Computed values

Task: estimate the mBEEF result for tetragonal Na2BaSiS4 (I-42m).
Answer: volume per atom 24.9 Å^3/atom

Task: estimate the r²SCAN result for tetragonal TaNbSi2As2 (P4mm).
Answer: volume per atom 16.1 Å^3/atom

Q: What does PET-OMAD-S (machine-learned potential) give for rhombohedral InGa2B2As5 (R3m)?
A: The VRH shear modulus G is 41.35 GPa, the E_Hill is 105.0 GPa, the single-crystal elastic constant C11 is 122.0 GPa, the single-crystal elastic constant C12 is 45.26 GPa, the single-crystal elastic constant C13 is 45.03 GPa and the single-crystal elastic constant C33 is 179.2 GPa.

Q: What does r²SCAN give for rhombohedral Sn5SSe2Te2 (R3m) (remark: doubtful: this method may have relaxed the cell to another structure than the given one; without LO-TO splitting)?
A: The ω_max(Γ) is 199 cm⁻¹.